Calculated properties

compound	system	method	N↑ − N↓ summed over all Co atoms [electrons]	N↑ − N↓ summed over all N atoms [electrons]	N↑ − N↓ summed over all O atoms [electrons]	N↑ − N↓ summed over all Si atoms [electrons]
sinoite (disilicon dinitride oxide)	cobalt incorporated on the silicon sublattice, q = +1, S = 3, approximate C1 symmetry	HSE06	3.10	2.33	0.49	0.08